Simulation summary

[ωB97M-V/C-PCM//B3LYP-D4] the aqueous cleavage of the Mo-O bond of MoO2(OH)-OMoO2OH (a cluster model of MoO3) by water, 3 further explicit waters, in pure water, hydrolysis (remark: this method missed its lab check; the change with temperature is unreliable; the metal has fewer neighbors than in many solids, so may react far more easily than its film; the metal may hold too few waters; ωB97M-V's barriers on metals are below measured ones; forms with a further bridge, which can be much lower, were left out): log10 of the Eyring rate per bond in s⁻¹ (80 °C, in pure water) = 6.3, log10 of the Eyring rate per bond in s⁻¹ (160 °C, in pure water) = 7.4
[rev-vdW-DF2] subsurface boron occupying an interstitial position in Mo(111), 1.9 × 10¹⁴ B atoms/cm², most stable position down to a depth of 2.15 Å (remark: this method missed its lab check on pure metals; a host atom moved far off its site): absorption energy (B taken from gaseous BH3 minus 3/2 H2, negative if exothermic) = -0.31 eV, energy relative to B on the surface = 0.83 eV
[harmonic transition-state theory on rev-vdW-DF2] CH₂CH₂CO* + O* → CHCH₂CO* + OH* on Ir(100) (remark: this method missed its lab check on barriers): log10 of the forward rate constant in s⁻¹ (200 °C, per site at unit coverages) = 4.1, log10 of the forward rate constant in s⁻¹ (300 °C, per site at unit coverages) = 5.6, log10 of the forward rate constant in s⁻¹ (400 °C, per site at unit coverages) = 6.7, log10 of the backward rate constant in s⁻¹ (300 °C, per site at unit coverages) = 2.5
[HSE06] nitrogen vacancy (V_N) in the vicinity of the SiO₂/GaN(1-100) interface, 3.3 Å deep in GaN, measured from interface 1, 4-fold coordinated by Ga (remark: one site in one model; this method missed its lab check; includes rebonding): vertical level above valence band of GaN (charge +1 to 0) = 3.88 eV, relaxation energy after the vertical transition (charge +1 to 0) = 0.86 eV, vertical level above valence band of GaN (charge 0 to +1) = 1.93 eV, relaxation energy after the vertical transition (charge 0 to +1) = 1.10 eV, mass-weighted displacement ΔQ between the charge states (+1/0) = 6.7 amu^½ Å
[HSE06] wurtzite GaN (P6₃mc), Ru_{Ga}, charge -1, spin 2, about Cs symmetry, nucleus: N with 3 Ga at 1.90 Å and 1 Ru at 2.13 Å, 2.13 Å from the atom with the most spin (remark: the ground state is unsure): net p spin on the atom (in its PAW sphere) = 0.068 electrons
[r²SCAN+rVV10] (101)-oriented α-cristobalite SiO₂ with 4.9 single surface silanol groups per square nanometer, etch step (*O)SiF3 + HF(g) + NH3(g) → *OH + NH3(g) + SiF4(g) (HF breaking the last Si-O back bond, with NH3 as the proton's relay), 1.63 nm² surface cell: length of the new O-H bond in the product = 0.96 Å
[r2SCAN] amorphous In-Zn oxide (In:Zn = 2:1), In atom (bonded to 6 O; 3.70 Å from the defect) at interstitial H (charge -1; as H on metal; nearest metals In at 1.8 Å, In at 1.8 Å, In at 3.2 Å, In at 3.5 Å and In at 3.6 Å) (remark: such values missed their lab check, which had only other elements; a learned potential made the glass; usually not the lowest form at this charge; includes a lasting rearrangement of the glass): quadrupole coupling C_Q of ¹¹⁵In = -103 MHz, field-gradient asymmetry η = 0.41
[binary-encounter-Bethe (BEB) theory on G0W0 levels//ωB97X-D3(BJ)] gaseous GaCpCl2, name: dichloro(cyclopentadienyl)gallium (remark: not checked against measurements): total electron-impact ionization cross section at 10 eV = 0.174 Å², total electron-impact ionization cross section at 12 eV = 0.915 Å², total electron-impact ionization cross section at 15 eV = 3.45 Å², total electron-impact ionization cross section at 20 eV = 8.23 Å², total electron-impact ionization cross section at 30 eV = 14.8 Å², total electron-impact ionization cross section at 50 eV = 20.1 Å²